Formula & Space group & System & Functional & Remark & Result \\
\hline
bare Mo(110) & - & reaction Hhfac → C5HF6O2* + H* (by C-H scission; Hhfac = hexafluoroacetylacetone (enol)), 1.12 nm² cell & RPBE//r2SCAN+rVV10 & not checked against measurements & adsorbed-product state energy with respect to the isolated reactants (with annealing of the surface) -1.41 eV \\
aqueous-phase H$_2$O$_2$ oxidation of the Ge-H bond in the GeH(GeH$_3$)$_2$-H cluster model of Ge & - & concerted oxidation with 4 additional explicit waters, etchant concentration 1 mol L⁻¹ & ωB97M-V/C-PCM//B3LYP-D4 & this method missed its lab check; probably too high, as this functional overestimates saddles with a long O-O bond & Gibbs free energy of activation relative to the separated reactants at 25 °C (Ge–O and H–O forming, Ge–H and O–O breaking, 3 H transferred) 165.5 kJ mol⁻¹ \\
H at an interstitial site in amorphous In-Ga-Zn oxide (In:Ga:Zn = 4:2:3 at. ratio) & - & E$_F$ at CBM, ½H$_2$ as reference state, 168-atom structure no. 3 & HSE06 (relaxed in HSE06) & a learned potential made the glass; not checked against measurements & formation energy at the most stable site in charge state +1 -1.30 eV; formation energy at the most stable site in charge state -1 (hydride only at charge -1) -0.14 eV \\
electron-impact cracking of BO(OH) gas to B(OH)⁺ + O + 2e⁻ & - & - & B2GP-PLYP-D3(BJ)//ωB97X-D3(BJ) & not checked against measurements & reaction threshold energy from thermochemistry at 0 K 17.25 eV \\
gas-phase dissociative electron attachment e⁻ + Mo(NtBu)Me → Mo(NtBu)⁻ + CH3 & - & - & B2GP-PLYP-D3(BJ)//ωB97X-D3(BJ) & not checked against measurements; spin-contaminated & reaction threshold energy from thermochemistry at 0 K 2.21 eV \\
CH2NCH2 adsorbed on Si-terminated tetragonal WSi2(112) & - & - & rev-vdW-DF2 & - & net QTAIM charge on the adsorbate -1.86 e; work function change upon adsorption at one adsorbate per 1.24 nm² -0.42 eV; harmonic ν$_{max}$ of the adsorbate 2962 cm-1 \\
non-crystalline SiO$_2$ with 4.1 surface OH groups per square nanometer & - & reaction O-[C8H11O2Si]* + MoCl5 → O-MoCl4* + [C8H11O2Si]Cl at a full inhibitor layer of trimethoxy(phenyl)silane (bound by SiPh(OMe)3 + H* → SiC8H11O2* + CH4O; 2.1 per nm²), less one molecule per cell,, in-plane cell area 1.45 nm², pressure of the gas 10 Pa & transition-state theory on HSE06-D3(BJ)//r2SCAN+rVV10 & not checked against measurements; one patch of a glass that a learned potential made; the reference layer relaxed to a lower form; the slab has a lower form; with estimated vibrations & lg(k/s⁻¹) for the reaction starting from the adsorbed state, 400 °C -7.1 \\
OH⁻ attack on Si(SiH$_3$)F$_2$-H (a cluster representing silicon) with Si–H cleavage in water & - & 1 M etchant, 3 more waters treated explicitly, associative channel & B3LYP-D4/C-PCM & this method missed its lab check & Gibbs free energy rise ΔG (25 °C, between the two barrier-defining points of ωB97M-V) 70.3 kJ mol⁻¹ \\
gas-phase ion-pair formation e⁻ + In(C5Me5)Me → In(C5Me5)⁺ + CH3⁻ + e⁻ & - & - & B2GP-PLYP-D3(BJ)//ωB97X-D3(BJ) & not checked against measurements & reaction threshold energy from thermochemistry at 0 K 7.12 eV \\
ZnF$_2$ surface with (110) orientation & - & ligand transfer F* + SiHCl(CH3)2 → Cl* + SiHF(CH3)2, which hands Cl to a top Zn atom (originally bonded to 5 F), A = 1.65 nm² per surface cell & r2SCAN+rVV10 & - & r(Cl-Zn) at the TS, bond formed 2.31 angstrom; r(Si-F) at the TS, bond formed 2.05 angstrom; interatomic Si-Cl distance in the activated complex (bond cleaved by the reaction) 2.38 angstrom; lower bound on ν‡, the imaginary frequency at the saddle point 167 cm-1 \\
a-InGaZnO (In:Ga:Zn = 2:1:1) & - & Zn atom (bonded to 3 O; 3.62 Å from the defect) at an O vacancy holding one H (charge +1; as H on metal; the missing O was bonded to 3 In and 1 Zn; nearest metals Zn at 1.9 Å, In at 2.1 Å, In at 2.5 Å, In at 2.6 Å and Zn at 3.5 Å) & r2SCAN & not checked against measurements; a learned potential made the glass; without the cell's charged background, about 0.2 eV higher per unit of positive charge; with the core hole its sign may differ & initial-state Zn 1s core-level shift (CLS) from the mean Zn binding energy in the defect-free film 0.44 eV; initial-state zinc 1s core-electron binding energy minus that of the same atom without the defect 0.01 eV \\
B-Ta$_2$O$_5$ & - & Ge on the Ta site, chemical potentials referenced to the elemental phases & rev-vdW-DF2 with HSE06 band edges & not checked against measurements & formation energy (E$_F$ = E$_g$/2) 5.59 eV; equilibrium charge state for a mid-gap Fermi level -1 e \\
Al$_3$Zr & I4/mmm & anti-site disordering, Al3Zr-type structure, Bragg-Williams order parameter 0.90, 1 for perfect order and 0 for a random alloy & PBEsol & - & crystallographic density D$_x$ 4.15 g/cc; ΔV/V$_0$ vs. the defect-free crystal with equal site count (uncertainty ≥ 0.5 percentage points) 1.0 % \\
pristine ruthenium (0001) substrate & - & Cl atom (bonded to Ti, and to 2 Ru of the surface; one of 2 alike) of intact adsorbed TiCl4, at a coverage of 0.99/nm² & r2SCAN ΔSCF on r2SCAN+rVV10 geometries & not checked against measurements & Cl 2p3/2 binding energy shift relative to Cl bonded to Ti in gas-phase TiCl$_4$ (work function of the adsorbate-free surface added) -2.05 eV; initial-state contribution to the chlorine 2p3/2 chemical shift from chlorine bonded to titanium in TiCl$_4$ vapour, corrected by adding the adsorbate-free substrate's work function 0.58 eV; final-state relaxation contribution to the Cl 2p3/2 chemical shift from chlorine bonded to titanium in the free TiCl$_4$ molecule, vacuum-referenced by adding the adsorbate-free surface's work function -2.63 eV \\
amorphous organosilicate dielectric (SiCOH) averaging 0.67 methyl groups per silicon atom (simulated as Si$_{27}$C$_{18}$O$_{45}$H$_{54}$) & - & reaction Si-CH3 + H2S → Si-SH + CH4 of one molecule with one Si-CH3 bond, attack at the Si of one SiO3C1 unit, 1.84 Å bond taken as typical, leaving C attached to 3 H and 1 Si at 111°, 111° and 111° to this bond & PBE0-D3(BJ) on r2SCAN+rVV10 geometries & the glass is a bond-switching model & calculated band gap E$_g$ at Γ of the pristine host (no molecule present) 7.88 eV; calculated cell bandgap at the Γ point with the molecule adjacent, prior to reaction 6.64 eV; calculated transition-state band gap at Γ 6.02 eV; calculated band gap E$_g$ of the simulation cell (Γ point, product) 6.97 eV \\
adlayer of tmeda on Si-terminated CoSi2(111) & - & 1.49 nm² cell, tmeda: tetramethylethylenediamine & optB88-vdW//rev-vdW-DF2 & not checked against measurements & mean adsorption energy (per adsorbate, negative for favorable adsorption) at a surface density of 0.7 nm⁻² -1.77 eV; mean adsorption energy (per adsorbate, negative for favorable adsorption) at a surface density of 1.3 nm⁻² -1.61 eV; mean adsorption energy (per adsorbate, negative for favorable adsorption) at a surface density of 2.7 nm⁻² -1.42 eV \\
a free-standing (011) film of 6 cation layers cut from polar orthorhombic (Pca21) HfO2 & - & polar axis c, with 1 × (OH⁻ added on the positive face and H⁺ added on the negative face) per 37 Å² cell & r2SCAN+rVV10 & the same calculation in HSE06 missed its lab check; sensitive to the arrangement of H; the k-mesh can miss a band edge & bulk-referenced ionization potential of the positively polarized surface 7.45 eV; ionization energy from the bulk VBM at the negative polar surface 6.27 eV \\
surface reaction NH$_3$_ads → NH$_2$_ads + H_ads on single-crystal Co(0001) & - & - & RPBE//rev-vdW-DF2 & not checked against measurements & reaction energy with each species adsorbed separately 0.12 eV \\
Si$_2$N$_2$O & Cmc2$_1$ & missing Si atom, charge -1, spin 1/2, about C1 symmetry, nucleus: N with 2 Si at 1.71 Å, with the most spin & HSE06 & this charge is never the stable one & ¹⁴N Fermi contact hyperfine constant 26.9 MHz; dipolar hyperfine coupling T of ¹⁴N (A∥ = A$_{iso}$ + 2T) 39.2 MHz; ¹⁴N nuclear quadrupole coupling constant 5.43 MHz; asymmetry parameter η 0.45; net unpaired spin inside the atomic Voronoi polyhedron 0.854 electrons; s-orbital spin population in the atom's PAW sphere 0.020 electrons \\
non-crystalline Al$_2$O$_3$ with 7.2 surface OH groups per square nanometer & - & reaction C3H9OSi* + H2O → C3H10OSi + OH* at a full inhibitor layer of (dimethylamino)trimethylsilane (bound by SiMe3(NMe2) + H* → SiC3H9* + C2H7N; 2.7 per nm²), slab cell with a surface area of 1.11 nm² & HSE06-D3(BJ)//r2SCAN+rVV10 & r2SCAN+rVV10 missed its lab check on layers' densities and losses; one patch of a glass that a learned potential made; other bonds change too; the slab has a lower form & final-state energy with products adsorbed, relative to reactants at infinite separation -0.09 eV; reaction energy including product desorption, relative to the separated reactants 0.81 eV; by-product desorption energy 0.90 eV \\
a regular Si-Si bond with added 2 F near the interface of SiO2 on Si(001) (model 2) & - & 1.9 Å into the Si from interface 1 & HISS & one site in one model; not checked against measurements & E(products) − E(reactants) for passivation by atom exchange with molecular F$_2$, with ε$_F$ at silicon midgap -8.39 eV; passivation reaction energy (negative if exothermic) from 2 HF, releasing H2 (Fermi level at mid-gap of Si) -2.31 eV \\
a-InGaZnO (In:Ga:Zn = 1:3:6) & - & Zn atom (neighbours O at 1.91, 1.94 and 1.95 Å; nearest metal Ga at 3.03 Å; 2.52 Å from the defect) at an O vacancy holding one H (charge 0; as H on metal; the missing O was bonded to 1 In and 2 Zn; nearest metals Zn at 1.8 Å, In at 2.2 Å, Zn at 2.5 Å, Zn at 2.8 Å and Zn at 3.0 Å) & HSE06 on r2SCAN geometries & a learned potential made the glass; it may ionize in a larger cell; this form is never the stable one in HSE06 & s-orbital spin population in the atom's PAW sphere 0.030 electrons; spin-up minus spin-down p occupancy of the atom's PAW sphere 0.028 electrons; l = 2 spin population in the atom's PAW augmentation sphere 0.007 electrons \\
gas-phase reaction Si(CH$_3$)$_4$ + HCOOH → Si(CH$_3$)$_3$(OCHO) + CH$_4$ & - & - & ωB97X-D3(BJ) & - & reaction entropy ΔS$_r$ (298 K, 1 bar) -7.6 J/(mol K); ΔZPE_rxn -3.0 kJ mol⁻¹ \\
gaseous MoHF4 & - & - & ωB97M-V//ωB97X-D3(BJ) & - & ground-state spin multiplicity 2 \\